Formula; Space group; Case; Theory; Remark; Result
IrCoGe; P4/nmm; -; r2SCAN; doubtful: the cells may be in different spin or electronic states, so their differences needn't come from the stated change; "optical reflectivity at a wavelength of 589 nm 52.76 %; n at 589 nm 3.610; extinction coefficient at 589 nm 3.052; n at 193 nm 1.945; extinction coefficient at 193 nm 2.215"
LiHg2InSe2S2; C2; (1,1) superlattice; PBEsol; -; electron effective mass m* 0.10 m₀
LN-type ZnSnO3; -; -; r2SCAN; -; reciprocal of the direction-averaged inverse hole effective mass 2.287 m₀
W2B3; Cmcm; -; PBEsol; -; formation energy -0.26 eV/atom
CaPbCu4O6; Pmm2; 1 + 1 superlattice; SevenNet-l3i5 (machine-learned potential); -; B0 60 GPa
Zr2Sc2Co3Ga; P4/mmm; (4,4) superlattice; PBEsol; -; formation energy -0.40 eV/atom
Mo2FeCoIr4; Pmmm; (1,1) superlattice; r2SCAN; -; near-Fermi-level density of states (DOS, window half-width ≈ 0.4 eV) 0.801 states/eV per atom
Co4CuAg; P4/mmm; 1 + 1 superlattice; PBEsol; -; "calculated density 9.671 g/cm^3; average nearest-neighbour interatomic distance 2.414 angstrom; a 2.599 angstrom; lattice parameter c 10.35 angstrom; average distance from Ag to its 12 nearest neighbors 2.687 angstrom; average distance from Cu to its 12 nearest neighbors 2.534 angstrom"